Simulation summary

| Formula | System | Functional | Remark | Solution energy of Mg taking up rock-salt MgO and giving off monoclinic HfO2 [eV per Mg] |
|---|---|---|---|---|
| unsupported 6-cation-layer Hf0.5Zr0.5O2 (001) slab cleaved from the monoclinic P21/c phase | Hf and Zr planes in alternation, 2×1 cell, bare slab, 1 Mg substituted for Hf and 1 O vacancy per 53 Å² cell, dopants in the surface cation layer of the pre-doping lower-vacuum-level face | one-shot HSE06 on r²SCAN+rVV10 orbitals and geometries | not checked against measurements | 0.012 |